First-principles data

optB88-vdW run on Ga4SnSb2Te (space group I-42m), Cl substituting for Te, 1 in 4 (remark: doubtful: it includes the strain energy of another functional's geometry) finished: substitutional energy = 0.0 eV
r²SCAN+D3(BJ) run on scandium germanide Sc₅Ge₃ (space group P6₃/mcm), substitutional silver on the scandium site (15-fold site), site fraction 1/20 finished: electronic density of states near the Fermi level (within about 0.4 eV) = 0.575 states/eV per atom
HSE06 hybrid DFT run on Ba₃Bi₂Na₃Sb (space group P31m), neutral bismuth interstitial, supercell size: 27 atoms (remark: doubtful) finished: calculated widest DOS gap near the Fermi level EF = 0.418 eV, net spin magnetization integrated over the cell = 1 μB
HSE06 hybrid DFT run on yttrium indium selenide Y₈InSe₄ (space group I4/m), (101) facet, film thickness 3.8 Å finished: electron work function = 3.3 eV
HISS run on SrAuAg intermetallic (space group Pnma), substitutional lanthanum on the strontium site, site fraction 1/8 finished: electronic density of states near the Fermi level (within about 0.4 eV) = 0.342 states/eV per atom
PBEsol+DMFT run on RuPt₄Cu₂Al intermetallic (space group P4/mmm), neutral aluminum-on-copper antisite (next to 8 Pt and 4 Ru), supercell size: 32 atoms finished: largest long-lived d-shell local moment in the paramagnetic state = 0.650 μB, maximum equal-time d-shell moment = 1.645 μB
r2SCAN meta-GGA run on barium yttrium sulfide Ba₂YS₃, slab model of the (101̄0) surface, ~14 Å thick, indexed on the ordered crystal's axes finished: electron work function = 2.3 eV
r2SCAN meta-GGA run on TiPd₄ intermetallic (space group I4/m), (001) facet, film thickness 7.7 Å finished: electron work function = 4.7 eV
HSE06 hybrid DFT run on Ta₄Mn intermetallic (space group I4/m), (110) facet, film thickness 10.2 Å finished: electronic density of states near the Fermi level (within about 0.2 eV) = 0.576 states/eV per atom
HSE06 hybrid DFT run on ordered Sc₀.₅Ga₀.₂₅Al₀.₂₅N (space group C2/m), (010) facet, film thickness 4.6 Å finished: ⟨dNN⟩ = 1.974 Å, distance between the top and bottom atomic planes of the slab = 3.108 Å, closest atom–atom distance = 1.854 Å
r2SCAN meta-GGA run on rock salt GaTe, (110) facet, film thickness 10.2 Å finished: electron work function = 4.7 eV
r2SCAN meta-GGA run on LaNiCu₂ intermetallic (space group P6₃/mmc) finished: heat of formation = -0.1 eV per atom
HSE06 hybrid DFT run on Cl₂O₂Os, freestanding sheet (remark: doubtful: this k-mesh is coarse for a metal) finished: electron work function = 7.5 eV
PET-OMat-S (machine-learned potential) run on Li2Ag2TiS4 (space group I-42m), Sb substituting for Ti, 1 in 4 finished: substitutional energy = 5.4 eV
HSE06 hybrid DFT run on As₂PTe₃Y₆ (space group P1̄), substitutional chlorine on the tellurium site (site 2 of 2), site fraction 1/9 finished: electronic density of states near the Fermi level (within about 0.4 eV) = 0.303 states/eV per atom
DFT-LDA run on Ga7P2As2Sb3 (space group P1), Al substituting for Ga (next to 4 Sb), 1 in 14 (remark: doubtful: it includes the strain energy of another functional's geometry) finished: substitutional energy = 0.0 eV
DFT (PBEsol) run on Rh₇Ni₂ intermetallic (space group P3̄1m) finished: volume per atom = 13 A^3/atom
DFT (PBEsol) run on Hf₅TaRu₆ intermetallic (space group Immm) finished: electronic density of states near the Fermi level (within about 0.4 eV) = 0.470 states/eV per atom
HSE06 hybrid DFT run on cobalt nitride Co₃N (space group P6₃22), substitutional sulfur on the nitrogen site, site fraction 1/6 (remark: doubtful: it includes the strain energy of another functional's geometry) finished: substitutional energy = -1.1 eV
OFR2 run on niobium silicide Nb₅Si₃ (space group I4/mcm) finished: electronic density of states near the Fermi level (within about 0.4 eV) = 0.414 states/eV per atom
r2SCAN meta-GGA run on tantalum niobium molybdenum selenide Ta₂NbMoSe₈ (space group P6̄m2), neutral vacancy on the selenium sublattice (site 1 of 4), supercell size: 36 atoms finished: electronic density of states near the Fermi level (within about 0.4 eV) = 0.597 states/eV per atom
HSE06 hybrid DFT run on ordered Mg₀.₇₅Zn₀.₂₅Se (space group P4̄3m), substitutional tellurium on the selenium site, with 6.25% tellurium finished: lattice constant a = 5.922 Å, average bond length at the dopant site (4 nearest neighbors) = 2.717 Å, change in average atomic volume = 1.535 %
AM05 run on GeO₈Sn₂Zn₂ (space group C2/m) (remark: doubtful) finished: hole conductivity effective mass (directional harmonic mean) = 3.711 m₀
r2SCAN meta-GGA run on Br₂ClCs₄H (space group P2/m) finished: calculated widest DOS gap near the Fermi level EF = 3.690 eV, calculated gap between the highest occupied and lowest unoccupied levels = 3.690 eV
optB86b-vdW run on Pt₂SSe₅Ta (space group Cm), freestanding sheet, 2 monolayers (remark: doubtful) finished: electron work function = 4.5 eV
HSE06 hybrid DFT run on lanthanum niobium oxide La₃NbO₇ (space group Cmcm) finished: calculated widest DOS gap near the Fermi level EF = 4.466 eV, calculated gap between the highest occupied and lowest unoccupied levels = 4.466 eV; vs experiment: La3NbO7 (phase not stated): band gap 3.9 eV (powder)
HSE06 hybrid DFT run on ordered PbS₀.₄Se₀.₂Te₀.₄ (space group C2/m), (010) facet, film thickness 6.5 Å finished: ⟨dNN⟩ = 2.828 Å, distance between the top and bottom atomic planes of the slab = 4.735 Å, closest atom–atom distance = 2.710 Å
HSE06 hybrid DFT run on ordered In₀.₈Al₀.₂P₀.₆Sb₀.₂As₀.₂ (space group Cm) finished: heat of formation = -0.3 eV per atom
optB88-vdW run on strontium calcium telluride SrCa₂Te₃ (space group Immm), (010) facet, film thickness 9.6 Å finished: IP = 4.7 eV
MACE-MPA-0 (machine-learned potential) run on Ru3RhAl8 (space group C2/m) finished: volume per atom = 14 A^3/atom
DFT (PBEsol) run on LaAlS3 (space group R-3c) finished: volume per atom = 20 A^3/atom
HSE06 hybrid DFT run on niobium vanadium nitride NbVN₂ (space group P6̄m2) finished: electronic density of states near the Fermi level (within about 0.4 eV) = 0.189 states/eV per atom